crystal & space group & case & functional & remark & result \\
\hline
MgCu$_2$ Laves phase & - & after r2SCAN structural relaxation & HSE06 + Boltzmann transport with a constant relaxation time & the same calculation in r2SCAN missed its lab check on Hall coefficients for a constant mean free path & ordinary Hall effect (OHE) coefficient at 295 K (weak field, negative for electrons) -1.19 ×10⁻¹⁰ m³/C \\
TlCu4Se3 & P4/mmm & r2SCAN structure & PBEsol + Boltzmann transport with a constant relaxation time & the same calculation in r2SCAN missed its lab check on Hall coefficients for a constant mean free path; the mean Hall coefficient's sign depends on the scattering that is assumed; so anisotropic that a polycrystal's value can lie far from the mean & initial slope dρ_H/dB of the ordinary Hall resistivity for B ∥ a at 295 K (negative if electron-like) -6.16 ×10⁻¹⁰ m³/C; weak-field ordinary Hall constant at 295 K for a c-axis field (positive if hole-like) 2.61 ×10⁻¹⁰ m³/C; ordinary Hall effect (OHE) coefficient averaged over orientations at 295 K (weak field, negative for electrons) -3.24 ×10⁻¹⁰ m³/C \\